DFT results

- InGaZnO$_4$ (IGZO) (P2/m), Li$_{\mathrm{Zn}}$-V$_{\mathrm{In}}$ pair, with its cations ordered, on the In site with 6 O neighbours at a mean 2.19 Å, net spin 3 μB at charge +1 and 2 μB at charge 0: HISS + one-dimensional multiphonon theory with HSE06 coupling (remark: the same atoms are lower as another defect; the carrier changes its orbital on the way; from an extrapolated curve; other routes probably dominate; such values missed their lab check badly, and real capture can be far faster) direct multiphonon capture cross-section at 300 K (electron capture at charge +1) 3.6e-21 cm²
- amorphous SiO$_2$ with 4.1 OH/nm², reaction [C2H3O2]* + Mo(C6H6)2 → [C2H3O2]Mo(C6H6)* + C6H6 at a full inhibitor layer of acetic acid (bound by AcOH + OH* → C2H3O2* + H2O; 3.4 per nm²), less one molecule per cell,, 1.45 nm² cell: rev-vdW-DF2//r2SCAN+rVV10 (remark: not checked against measurements; from a constrained structure, not a true saddle; one patch of a glass that a learned potential made; the slab has a lower form) activation barrier (from the adsorbed state) 1.71 eV
- a 5-atom Ti cluster on Ru(0001), lowest flat-lying form: r2SCAN+rVV10 (remark: the program warned about an electronic state) shortest Ti-Ti distance within the cluster 3.07 Å, shortest distance to a surface Ru atom 2.20 Å, net Bader charge on the cluster 4.79 e, net Hirshfeld spin moment on the cluster 0.9 μB, adhesion energy against the free cluster frozen in this shape (positive if bound) 22.47 eV